Simulation summary

formula  symmetry  functional  remark  result
CsAg$_3$S$_2$ (cesium silver sulfide)  C2/m  r²SCAN  -  optical dielectric constant 6.33; ionic contribution to the dielectric constant 6.88; optical index n 2.52; Δn 0.367; R (below E$_g$) 0.186; α$_e$ 22.4 Å³ per formula unit
SrAgRhF$_6$ (strontium silver rhodium fluoride)  P312  HSE  -  optical dielectric constant 2.39; optical index n 1.54; Δn 0.064; R (below E$_g$) 0.046; α$_e$ 10.8 Å³ per formula unit
copper(II) hydroxyfluoride  P2$_1$/c  HSE  -  optical dielectric constant 2.75; optical index n 1.66; Δn 0.101; R (below E$_g$) 0.061; α$_e$ 3.39 Å³ per formula unit
Co$_3$(C$_2$O$_4$)(SeO$_3$)$_2$  C2/m  HSE  -  optical dielectric constant 3.25; optical index n 1.80; Δn 0.149; R (below E$_g$) 0.082; α$_e$ 21.4 Å³ per formula unit
Ni5SnO4(BO3)2  Pnma  HSE  -  optical dielectric constant 3.88; optical index n 1.97; Δn 0.054; R (below E$_g$) 0.107; α$_e$ 20.5 Å³ per formula unit
Sr$_4$CaS$_5$ (strontium calcium sulfide)  I4/mmm  HSE  -  optical dielectric constant 4.26; optical index n 2.06; Δn 0.001; R (below E$_g$) 0.121; α$_e$ 32.8 Å³ per formula unit
SrGaAlSe4  P4/nbm  HSE  -  optical dielectric constant 5.40; optical index n 2.32; Δn 0.236; R (below E$_g$) 0.159; α$_e$ 26.3 Å³ per formula unit
In$_2$VO$_5$ (indium vanadium oxide)  Pna2$_1$  PBEsol+U  -  optical dielectric constant 6.29; ionic contribution to the dielectric constant 14.3; optical index n 2.51; Δn 0.227; R (below E$_g$) 0.185; α$_e$ 14.2 Å³ per formula unit
Li$_3$RhH$_6$ (lithium rhodium hydride)  Pnma  r²SCAN  has imaginary modes  optical dielectric constant 3.95; optical index n 1.99; Δn 0.104; R (below E$_g$) 0.109; α$_e$ 9.99 Å³ per formula unit; ω$_{LO}$,max 2110 cm^-1
La$_3$SbO$_3$  C2/m  r²SCAN  -  optical dielectric constant 8.02; ionic contribution to the dielectric constant 19.2; optical index n 2.83; Δn 0.608; R (below E$_g$) 0.229; α$_e$ 26.0 Å³ per formula unit
KF·4H2O  P21/c  HSE  -  optical dielectric constant 1.85; optical index n 1.36; Δn 0.001; R (below E$_g$) 0.023; α$_e$ 7.57 Å³ per formula unit
DyBi2O4Br  P4/mmm  r²SCAN  -  optical dielectric constant 5.37; ionic contribution to the dielectric constant 18.4; optical index n 2.32; Δn 0.162; R (below E$_g$) 0.158; α$_e$ 19.7 Å³ per formula unit
tetragonal ZrOS  P4/nmm  r²SCAN  -  optical dielectric constant 9.23; ionic contribution to the dielectric constant 12.6; optical index n 3.04; Δn 0.085; R (below E$_g$) 0.255; α$_e$ 7.23 Å³ per formula unit
CaTiTeO6  P312  HSE  -  optical dielectric constant 3.67; optical index n 1.92; Δn 0.292; R (below E$_g$) 0.099; α$_e$ 13.0 Å³ per formula unit
Hf2(PO4)2(SO4)  Cc  r²SCAN  -  optical dielectric constant 2.69; ionic contribution to the dielectric constant 4.79; optical index n 1.64; Δn 0.024; R (below E$_g$) 0.059; α$_e$ 22.2 Å³ per formula unit
MnMo2S4  C2/m  HSE  -  optical dielectric constant 12.5; optical index n 3.54; Δn 1.106; R (below E$_g$) 0.313; α$_e$ 22.7 Å³ per formula unit
barium ditelluride  I4/mcm  HSE  -  optical dielectric constant 7.14; optical index n 2.67; Δn 0.528; R (below E$_g$) 0.207; α$_e$ 18.6 Å³ per formula unit
Sr$_3$CaNi$_2$W$_2$O$_{12}$  P1  r2SCAN+U and HSE06  -  optical dielectric constant 4.36; ionic contribution to the dielectric constant 14.9; optical index n 2.09; Δn 0.008; R (below E$_g$) 0.124; α$_e$ 30.6 Å³ per formula unit
Ca$_2$MnZrO$_6$ (calcium manganese zirconium oxide)  P2$_1$/c  HSE  -  optical dielectric constant 4.97; optical index n 2.23; Δn 0.019; R (below E$_g$) 0.145; α$_e$ 15.8 Å³ per formula unit
ErBi$_2$O$_4$Cl  P4/mmm  r²SCAN  -  optical dielectric constant 5.06; ionic contribution to the dielectric constant 18.3; optical index n 2.25; Δn 0.140; R (below E$_g$) 0.148; α$_e$ 18.1 Å³ per formula unit
α-samarium(III) molybdate  -  HSE  -  optical dielectric constant 3.80; optical index n 1.95; Δn 0.045; R (below E$_g$) 0.104; α$_e$ 27.4 Å³ per formula unit
La2OSeF2  R-3m  r²SCAN  -  optical dielectric constant 4.55; ionic contribution to the dielectric constant 11.2; optical index n 2.13; Δn 0.039; R (below E$_g$) 0.131; α$_e$ 14.4 Å³ per formula unit
Dy3TaO7  C2221  r²SCAN  -  optical dielectric constant 4.23; ionic contribution to the dielectric constant 17.7; optical index n 2.06; Δn 0.044; R (below E$_g$) 0.119; α$_e$ 18.0 Å³ per formula unit
La$_3$FeGaS$_7$ (lanthanum iron gallium sulfide)  P6$_3$  HSE  -  optical dielectric constant 6.31; optical index n 2.51; Δn 0.018; R (below E$_g$) 0.185; α$_e$ 41.9 Å³ per formula unit